Computed values

When intermetallic CeLu₃Ru₃ [R3m, #160] is calculated with r²SCAN, the E_form is -0.5 eV/atom.
When Y3Pd4Ge6 [P21/m] is calculated with r²SCAN, the Fermi-level DOS projected onto Y 4d orbitals (per eV per Y atom) is 0.45, the Fermi-level DOS projected onto Pd 4d orbitals (per eV per Pd atom) is 0.20, the Fermi-level DOS projected onto Ge 4s orbitals (per eV per Ge atom) is 0.053 and the Fermi-level DOS projected onto Ge 4p orbitals (per eV per Ge atom) is 0.29.
We ran r2SCAN+U on NiSn(SO4)2 [C2/m] and found that its V/N is 13 Å3/atom.
We ran HSE on AgHI₂ [Pccm, #49] and found that its calculated minimum direct energy gap is 3.62 eV, its calculated band gap with SOC is 3.32 eV and its calculated smallest same-k valence-to-conduction gap with SOC is 3.32 eV.